Q: What does r²SCAN+rVV10//rev-vdW-DF2 give for the reaction Ir(EtCp)(cod)(g) + 9/4 (CH3)3CNH2(g) → Ir(s) + 87/8 C2H4(g) + 9/4 HCN(g) (cod: 1,5-cyclooctadiene) (remark: this method missed its lab check, putting depositions too far uphill)?
A: The ZPE-uncorrected reaction energy (electronic energies only) is 12.65 eV, the free energy of reaction, ΔG_r, at 200 °C and a partial pressure of 1 bar for each gas is 3.54 eV, the free energy of reaction, ΔG_r, at 300 °C and a partial pressure of 1 bar for each gas is 1.86 eV and the free energy of reaction, ΔG_r, at 400 °C and a partial pressure of 1 bar for each gas is 0.20 eV.

Task: estimate the r2SCAN result for an O atom (bonded to 1 In, 1 Ga and 2 Zn; 3.70 Å from the defect) at an O vacancy holding one H (charge -1; as H on metal; the missing O was bonded to 1 In, 1 Ga and 1 Zn; nearest metals Ga at 1.4 Å, In at 1.7 Å, Zn at 2.2 Å, Zn at 3.3 Å and In at 3.5 Å) in non-crystalline InGaZnO4 (remark: not checked against measurements; a learned potential made the glass; metals trap two of the electrons, and in HSE06 such forms are almost never as stable as charge +1; without the cell's charged background, about 0.2 eV higher per unit of positive charge; with the core hole its sign may differ).
Answer: initial-state contribution to the O 1s binding energy shift from the average over O atoms in the defect-free film 0.40 eV and defect-induced initial-state shift in the O 1s binding energy of the same atom -0.19 eV

Task: estimate the rev-vdW-DF2 result for the reaction MoO2Cl2* + B* → MoO2Cl* + BCl* on Mo(111) (remark: this method puts whole depositions too far uphill).
Answer: reaction energy for separately adsorbed reactants and products 0.13 eV

Task: estimate the r2SCAN result for Si-terminated fluorite NiSi2(100) with a flat, clean surface (primitive surface cell) (remark: not checked against measurements).
Answer: R_inter (fraction of electrons reflected into another band) 0.06

Q: What does r²SCAN+rVV10 give for perovskite-phase SrTiO3 with Ba occupying 1 of the Sr sites in 4 formula units (Pm phase, (111) thin film with +2% in-plane biaxial strain) (remark: not checked against measurements; for one orientation of the dopants)?
A: The calculated VBM–CBM gap is 2.57 eV.

Task: estimate the r²SCAN+rVV10 result for the etch step *La + *OH + HBr(g) → *La-Br + H2O(g) (HBr turning OH into H2O) on hydroxylated hexagonal La2O3(0001), with 10.0 OH per nm² (surface unit cell of 1.20 nm²) (remark: not checked against measurements; the surface has many forms, and lower ones may exist; the surface is metastable, as it has a lower form).
Answer: energy of the separated products relative to the separated reactants -1.30 eV, lowest reaction energy found among the sites, separated reactants to separated products -1.53 eV and reaction energy from the separated reactants to the adsorbed products, before desorption -1.67 eV

Q: What does ωB97M-V/SMD//B3LYP-D4 give for the aqueous cleavage of the Si-O bond of Si(OSi(OH)3)2F-OSi(OH)3 (a cluster model of SiO2) by water (3 further explicit waters, in pure water, associative path) (remark: this method missed its lab check; the change with temperature is unreliable)?
A: The Gibbs free energy barrier at 80 °C (largest rise from the reactants or any preceding minimum) is 67.4 kJ mol⁻¹, the log₁₀(k_TST/s⁻¹) per bond (pure H₂O, 80 °C) is 2.9, the Gibbs free energy barrier at 160 °C (largest rise from the reactants or any preceding minimum) is 84.1 kJ mol⁻¹ and the log₁₀(k_TST/s⁻¹) per bond (pure H₂O, 160 °C) is 2.8.

Q: What does HSE06 give for a missing In atom in bixbyite indium oxide (indium site having 6 oxygen neighbours, mean distance 2.18 Å, excess of spin-up over spin-down worth 1 μB at charge -2 and 0 μB at charge -3, charge -2 relaxed to a metastable form) (remark: one charge is never the lowest (negative U); the carrier changes its orbital on the way; the host also self-traps holes; such barriers missed their lab check, and real ones can be far lower)?
A: The Marcus barrier height for hole trapping at the defect with charge -3 is 0.13 eV.

Task: estimate the ωB97M-V//r²SCAN+rVV10 result for the etch step (*O)2SiF2 + HF(g) → (*O)SiF3 + *OH (HF breaking the Si-O back bond, with a neighbouring group of the surface as the proton's relay) on amorphous SiO2 surface with an OH density of 4.1 nm⁻² (reactant-state bonds at one Si centre: r(Si–F) = 1.58/1.58 Å, r(Si–O) = 1.59/1.61 Å, cell area = 1.45 nm²) (remark: not checked against measurements; one patch of a glass that a learned potential made; one site of one small amorphous model; the surface is metastable, as it has a lower form).
Answer: reactant adsorption energy before reaction (negative means binding) -0.57 eV

Q: What does r²SCAN + transition-state theory give for an O vacancy in amorphous In-Ga-Zn oxide (In:Ga:Zn = 5:1:3) (mean over samples) (remark: a learned potential made the glass; not checked against measurements)?
A: The activation energy for defect diffusion (charge +2, 100–400 °C) is 1.34 eV.

Q: What does LC-ωPBE-D3(BJ)/SMD//B3LYP-D4 give for the reaction of Nb(O)(OH)2(NHNb(O)(OH)2) with HCl in water to yield Nb(O)(OH)2(NH2) and Nb(O)Cl(OH)2 (in pure water, 1 M undissociated molecules, continuum solvation only) (remark: checked against only a few measurements)?
A: The Gibbs free energy of reaction at 25 °C is -85.0 kJ mol⁻¹.

Task: estimate the scalar-relativistic r²SCAN result for a single gas-phase pair of neutral K and Se atoms (lowest of the calculated electronic states).
Answer: E(HOMO) at a distance of 0.5 Å -3.56 eV, E(HOMO) at a distance of 0.6 Å -2.83 eV, E(HOMO) at a distance of 0.7 Å -3.37 eV, E(HOMO) at a distance of 0.8 Å -4.13 eV, E(HOMO) at a distance of 0.9 Å -2.73 eV and E(HOMO) at a distance of 1 Å -1.79 eV

Task: estimate the harmonic transition-state theory on optB88-vdW//rev-vdW-DF2 result for the reaction Ti(NH2)CpCl3* → Ti(HCl)Cp(NH)Cl2* on N/Ti-terminated TiN(100) (remark: the same calculation in rev-vdW-DF2 missed its lab check on barriers; no saddle, and the path may rise further; a reactant or product has no intact minimum).
Answer: 200 °C forward rate constant, log10(k/s⁻¹) -10.1, 300 °C forward rate constant, log10(k/s⁻¹) -5.9 and 400 °C forward rate constant, log10(k/s⁻¹) -2.9

Q: What does LAK on r²SCAN geometries give for an O atom (neighbours Zn at 1.91 Å (which has 3 O), Zn at 1.97 Å (4 O), Zn at 1.99 Å (4 O), In at 2.42 Å (6 O); 2.49 Å from the defect) at an O vacancy holding two H (charge +1; as two H on metals; the missing O was bonded to 2 In and 2 Zn; nearest metals Zn at 1.8 Å, Zn at 2.4 Å, In at 2.5 Å, In at 2.6 Å and Zn at 2.7 Å) in amorphous oxide of In and Zn in the atomic ratio 1:3 (remark: a learned potential made the glass; the structure isn't a minimum in HSE06; this form is never the stable one in HSE06)?
A: The s-like net spin within the atom's PAW radius is 0.004 electrons and the p-projected spin density integrated over the atomic PAW sphere is 0.133 electrons.

Q: What does r2SCAN give for fluorine solute at the Σ11[1-10](113) symmetrical tilt grain boundary in face-centered cubic rhodium (replacing the most tightly squeezed rhodium atom, one solute atom for every 0.84 nm²) (remark: this method missed its lab check)?
A: The dopant or impurity segregation energy, bulk Rh substitutional site as zero (negative if trapped) is -0.15 eV.

Q: What does LDA give for P21/c-phase Hf0.5Zr0.5O2 with 3.12% of cation sites Y, 3.12% of cation sites Sc and 1.56% of O sites vacant to compensate charge (fully relaxed Hf15Zr15YScO63 supercell, one special quasi-random structure) (remark: not checked against measurements)?
A: The calculated VBM–CBM gap (counting any defect levels) is 3.55 eV.

Q: What does rev-vdW-DF2//r²SCAN+rVV10 give for the removal of one surface atom as Ru(g) on initially clean Ru(0001) after adsorption of 5.3 F atoms per nm² (surface unit cell of 0.76 nm²) (remark: not checked against measurements; an upper bound)?
A: The E_rem, lowest value among the sites found, any ligands sourced from the surface is 7.79 eV.

Q: What does RPBE ΔSCF on r²SCAN+rVV10 geometries give for a C atom (bonded to 3 H and O) of gaseous methoxytrimethylsilane (SiMe3(OMe)) (in the isolated-molecule limit)?
A: The E_B(C 1s) (E_vac = 0, calibrated to one experimental line) is 292.02 eV and the C 1s core-level shift with respect to C bound to 4 H atoms in gaseous CH4 is 1.18 eV.

Q: What does HSE06+D3(BJ)//r²SCAN+rVV10 give for a 6-atom W cluster on the bare MgO(100) surface (unreacted with the surface) (remark: the same calculation in r2SCAN+rVV10 missed its lab check; the program warned about an electronic state; the flat form isn't level)?
A: The energy of the heaped or upright form less the flat-lying form is -1.76 eV.

Q: What does RPBE on r²SCAN geometries give for Cu on the Si site in nickel monosilicide (NiSi) (Pnma, No. 62) (remark: not checked against measurements)?
A: The Cu impurity formation energy, referenced to bulk Cu and bulk Si is 0.92 eV.

Q: What does scalar-relativistic r²SCAN give for an isolated pair of neutral Rh and Pb atoms (lowest electronic state found)?
A: The excitation energy from the lowest to the next electron configuration found at 0.4 Å is 0.95 eV, the excitation energy from the lowest to the next electron configuration found at 0.45 Å is 0.02 eV, the excitation energy from the lowest to the next electron configuration found at 0.5 Å is 0.16 eV, the excitation energy from the lowest to the next electron configuration found at 0.9 Å is 0.08 eV, the excitation energy from the lowest to the next electron configuration found at 1.2 Å is 0.94 eV and the excitation energy from the lowest to the next electron configuration found at 1.3 Å is 0.04 eV.

Task: estimate the rev-vdW-DF2 result for SiClCH3 adsorbed on Co/Si-terminated CoSi(100) (remark: this method missed its lab check).
Answer: formation energy referenced to gas-phase CH4, SiH4, HCl and H2 -1.65 eV

Task: estimate the r²SCAN+rVV10 result for wurtzite GaN with 33.3% Yb on the cation sublattice (stress-free, one Ga32Yb16N48 SQS, homogeneous ferroelectric reversal along the path through the layered-hexagonal nonpolar reference) (remark: this method missed its lab check; real films switch at far lower fields).
Answer: E_c,int from the path's maximum slope, forward direction 22.0 MV/cm and E_c,int from the path's maximum slope, backward direction 22.1 MV/cm

Q: What does r²SCAN-D4//PBE0-D3(BJ) give for the gas-phase reaction BiH2(vinyl) → BiH3 + C2H2 (remark: not checked against measurements)?
A: The reaction enthalpy at 298 K is 154.6 kJ mol⁻¹.

Task: estimate the transition-state theory on RPBE//r²SCAN+rVV10 result for the reaction H* + H* → H2(g) (recombinative desorption) at neighbouring atoms of two dimers in one row (Si-H and Si-H) on otherwise clean 2×1-reconstructed Si0.5Ge0.5(001) (surface cell area 2.46 nm²) (remark: r2SCAN+rVV10 missed its lab check on barriers; one random arrangement of the alloy).
Answer: log10 of k in 1/s for the activated step at a temperature of 400 °C 0.4, log10 of k in 1/s for the activated step at a temperature of 600 °C 3.4, log10 of k in 1/s for the activated step at a temperature of 800 °C 5.2 and log10 of k in 1/s for the activated step at a temperature of 1000 °C 6.5

Q: What does r²SCAN+rVV10 give for initially clean Al(111) after adsorption of 4.8 S atoms per nm² (surface unit cell of 0.83 nm²) (remark: from a provisional projection)?
A: The mean S–Al pair ICOHP at the fcc adsorption site (added S coordinated by 3 Al) is -4.20 eV and the S–Al bond order ⟨ICOBI⟩ for added S with 3-fold Al coordination in an fcc hollow is 0.61.

Q: What does rev-vdW-DF2 give for CH3F* on Al-terminated θ-CuAl2(001) (remark: this method missed its lab check)?
A: The adsorption energy (negative values indicate binding) is -0.24 eV and the formation energy E_f with respect to gaseous CH4, HF and H2 is 0.88 eV.

Task: estimate the r2SCAN result for interstitial H in amorphous In-Si-O with an In/Si atomic ratio of 5/1 (charge state q = -1, hydroxyl with r(O–In) = 2.18, 2.42, 2.49 Å and r(H···O) = 1.97 Å to the next O) (remark: a learned potential made the glass; this method's wavenumbers just missed their lab check).
Answer: harmonic vibrational frequency of the O-H stretch 3479 cm⁻¹, length of the O–H bond 0.980 angstrom and net Bader charge of H 0.59 e

Q: What does HSE06 on r²SCAN geometries give for a Ga atom (neighbours O at 1.84, 1.88, 1.90 and 2.08 Å; nearest metal Ga at 2.85 Å; 2.0 Å from the defect) at an O vacancy (charge +1; the missing O was bonded to 1 In and 2 Ga; nearest metals Ga at 1.7 Å, Ga at 2.0 Å, In at 2.3 Å, In at 3.5 Å and In at 3.5 Å) in amorphous oxide of In and Ga in the atomic ratio 1:1 (remark: a learned potential made the glass; this form is never the stable one in HSE06)?
A: The s-like net spin within the atom's PAW radius is 0.042 electrons, the p-projected spin density integrated over the atomic PAW sphere is 0.050 electrons and the local d spin magnetization in the PAW sphere is 0.013 electrons.

Q: What does HSE06 on r²SCAN+rVV10 geometries give for polar orthorhombic (Pca21) ZrO2 with Yb on 6.25% of the cation sites and compensating vacancies on 1.56% of the O sites (stress-free, one quasi-random Zr30Yb2O63 cell, uniform polarization reversal with oxygen crossing the cation planes, through Pbcm) (remark: 4f levels left out)?
A: The calculated VBM–CBM gap (at the transition state) is 4.56 eV.

Q: What does r2SCAN give for wurtzite Al0.75Sc0.25N with 4.17% Y on the cation sublattice (fully relaxed Al34Sc12Y2N48 supercell, one special quasi-random structure) (remark: the same calculation in HSE06 missed its lab check)?
A: The calculated VBM–CBM gap (counting any defect levels) is 3.81 eV.

Task: estimate the B2GP-PLYP-D3(BJ)//ωB97X-D3(BJ) result for the gas-phase dissociative ionization e⁻ + GeCl2(NMe3) → GeCl(NMe3)⁺ + Cl + 2 e⁻ (remark: not checked against measurements).
Answer: thermochemical onset at 0 K 10.07 eV